First-principles data

DFT-PBEsol predicts that the Cu-Mn-Al compound CuMn2Al3 [P4/mmm, no. 123] has a ρ of 5.532 g/cm^3, an average nearest-neighbor distance of 2.556 Å, a unit-cell parameter a of 2.771 Å, a unit cell dimension c of 9.941 Å and a ⟨d⟩ from the Cu site to its 8 NNs of 2.579 Å.
DFT-r2SCAN predicts that Hf2Pt3Si4 (hafnium platinum silicide) [P-3m1, no. 164] has a ρ of 10.82 g/cm^3, an average nearest-neighbor distance of 2.506 Å, a unit-cell parameter a of 4.239 Å, a unit cell dimension c of 10.40 Å and a mean radius of the first coordination shell around the platinum site of 2.556 Å.
DFT-PBEsol predicts that LuFeSi (lutetium iron silicide) [P4/nmm, no. 129] has a ρ of 8.868 g/cm^3, an average nearest-neighbor distance of 2.462 Å, a unit-cell parameter a of 3.946 Å, a unit cell dimension c of 6.228 Å and a minimum nearest-neighbour distance for Fe of 2.296 Å.
DFT-r2SCAN gives the W-Au compound W2Au [I4/mmm, no. 139] a ρ of 19.16 g/cm^3, an average nearest-neighbor distance of 2.709 Å, a unit-cell parameter a of 2.709 Å, a unit cell dimension c of 13.33 Å and a ⟨d⟩ from the W site to its 12 NNs of 2.862 Å.
DFT-r2SCAN gives the Mn-Ni-Sn compound Mn2NiSn3 [Cmmm, no. 65] a ρ of 7.449 g/cm^3, an average nearest-neighbor distance of 2.714 Å, a unit-cell parameter a of 5.613 Å, a unit-cell edge length b of 9.290 Å, a unit cell dimension c of 4.486 Å and a ⟨d⟩ from the Mn site to its 10 NNs of 2.752 Å.
DFT-r2SCAN predicts that the Ti-Ta-Ru compound Ti5TaRu6 [Cmmm, no. 65] has a ρ of 9.675 g/cm^3, an average nearest-neighbor distance of 2.660 Å, a unit-cell parameter a of 4.368 Å, a unit-cell edge length b of 13.09 Å, a unit cell dimension c of 6.164 Å and a mean radius of the first coordination shell around the ruthenium site of 2.755 Å.
DFT-PBEsol gives Co2PdCu2 [C2/m] a ρ of 9.976 g/cm^3, an average nearest-neighbor distance of 2.467 Å, a unit-cell parameter a of 8.371 Å, a unit-cell edge length b of 2.568 Å, a unit cell dimension c of 6.264 Å and an angle β between the conventional lattice vectors a and c of 119.7 degrees.
DFT-PBEsol predicts that Zn2Cd3SSe4 [Imm2, no. 44] has a ρ of 5.401 g/cm^3, an average nearest-neighbor distance of 2.474 Å, a unit-cell parameter a of 4.126 Å, a unit-cell edge length b of 20.76 Å, a unit cell dimension c of 5.856 Å and a ⟨d⟩ from the Zn site to its 4 NNs of 2.458 Å.
DFT-r2SCAN gives the Al-W compound Al4W5 [P-3m1, no. 164] a ρ of 12.36 g/cm^3, an average nearest-neighbor distance of 2.611 Å, a unit-cell parameter a of 4.460 Å, a unit cell dimension c of 8.007 Å and a ⟨d⟩ from the Al site to its 14 NNs of 2.891 Å.
r2SCAN+D3(BJ) gives LiGaSe2 (lithium gallium selenide) [Pccm, no. 49] a ρ of 4.198 g/cm^3, an average nearest-neighbor distance of 2.470 Å, a unit-cell parameter a of 5.027 Å, a unit-cell edge length b of 6.078 Å and a unit cell dimension c of 6.074 Å. Experiment gives LiGaSe2 (Pna21) a density of 4.24 g/cm³ (single crystal, calculated from X-ray cell).
DFT-r2SCAN gives TiNb3P4 [Pmm2] a ρ of 6.115 g/cm^3, an average nearest-neighbor distance of 2.504 Å, a unit-cell parameter a of 3.202 Å, a unit-cell edge length b of 4.293 Å, a unit cell dimension c of 8.897 Å and a ⟨d⟩ from the P site to its 2 NNs of 2.504 Å.
DFT-PBEsol predicts that the Y-Fe-Zn compound Y4FeZn3 [P4/mmm, no. 123] has a ρ of 6.022 g/cm^3, an average nearest-neighbor distance of 2.987 Å, a unit-cell parameter a of 3.451 Å, a unit cell dimension c of 14.07 Å and a mean radius of the first coordination shell around the yttrium site of 3.147 Å.
DFT-r2SCAN gives ZrMnIrGe [F-43m] a ρ of 11.49 g/cm^3, an average nearest-neighbor distance of 2.682 Å, a unit-cell parameter a of 6.194 Å and a ⟨d⟩ from the Zr site to its 8 NNs of 2.682 Å.
DFT-r2SCAN gives the Ba-Cu-Ga compound BaCu2Ga5 [Immm, no. 71] a ρ of 6.799 g/cm^3, an average nearest-neighbor distance of 2.556 Å, a unit-cell parameter a of 4.172 Å, a unit-cell edge length b of 7.115 Å, a unit cell dimension c of 10.09 Å and a ⟨d⟩ from the Cu site to its 7 NNs of 2.535 Å.
r2SCAN+D3(BJ) gives PF4 [P1, no. 1] a ρ of 2.497 g/cm^3, an average nearest-neighbor distance of 1.567 Å, a unit-cell parameter a of 4.709 Å, a unit-cell edge length b of 4.768 Å, a unit cell dimension c of 7.016 Å and a mean radius of the first coordination shell around the phosphorus site of 1.740 Å.
DFT-PBEsol gives Hg3Zn2Te5 [Cm] a ρ of 7.171 g/cm^3, an average nearest-neighbor distance of 2.687 Å, a unit-cell parameter a of 14.84 Å, a unit-cell edge length b of 4.474 Å, a unit cell dimension c of 10.97 Å and an angle β between the conventional lattice vectors a and c of 119.4 degrees.
DFT-PBEsol gives BeZn6Te7 (beryllium zinc telluride) [R3, no. 146] a ρ of 5.713 g/cm^3, an average nearest-neighbor distance of 2.555 Å, a unit-cell parameter a of 11.21 Å, a unit cell dimension c of 10.38 Å and a ⟨d⟩ from the Zn site to its 4 NNs of 2.620 Å.
DFT-r2SCAN predicts that Zr3CrAl3Si2 (zirconium chromium aluminum silicide) [P-62m, no. 189] has a ρ of 5.027 g/cm^3, an average nearest-neighbor distance of 2.652 Å, a unit-cell parameter a of 6.608 Å, a unit cell dimension c of 4.043 Å and a ⟨d⟩ from the Cr site to its 9 NNs of 2.654 Å.
DFT-PBEsol gives Ta2O5 [I4/mmm] a ρ of 5.551 g/cm^3, an average nearest-neighbor distance of 1.909 Å, a unit-cell parameter a of 5.251 Å, a unit cell dimension c of 9.588 Å and a minimum nearest-neighbour distance for Ta of 1.887 Å. As measured, Ta2O5 (phase not stated) has a density of 8.24 g/cm³.
DFT-HSE06 gives Rb2SrSn2Se4 (rubidium strontium tin selenide) [C2/m, no. 12] a ρ of 4.428 g/cm^3, an average nearest-neighbor distance of 2.891 Å, a unit-cell parameter a of 18.19 Å, a unit-cell edge length b of 4.262 Å, a unit cell dimension c of 8.855 Å and an angle β between the conventional lattice vectors a and c of 117.5 degrees.
DFT-r2SCAN predicts that Y2Zn2Cd [P4/mbm] has a ρ of 6.181 g/cm^3, an average nearest-neighbor distance of 2.807 Å, a unit-cell parameter a of 7.386 Å, a unit cell dimension c of 4.147 Å and a ⟨d⟩ from the Cd site to its 4 NNs of 2.927 Å.
DFT-r2SCAN gives Hf5Se4 (hafnium selenide) [I4/m, no. 87] a ρ of 10.57 g/cm^3, an average nearest-neighbor distance of 2.749 Å, a unit-cell parameter a of 10.40 Å, a unit cell dimension c of 3.509 Å and a mean radius of the first coordination shell around the hafnium site of 2.876 Å.
r2SCAN+rVV10 predicts that Ga5B3N7P [P3m1, no. 156] has a ρ of 5.091 g/cm^3, an average nearest-neighbor distance of 1.751 Å, a unit-cell parameter a of 2.901 Å and a mean radius of the first coordination shell around the phosphorus site of 2.348 Å.
DFT-r2SCAN predicts that Ti2SbBi [R-3m, no. 166] has a ρ of 7.795 g/cm^3, an average nearest-neighbor distance of 2.790 Å, a unit-cell parameter a of 3.994 Å, a unit cell dimension c of 19.73 Å and a ⟨d⟩ from the Ti site to its 6 NNs of 2.835 Å.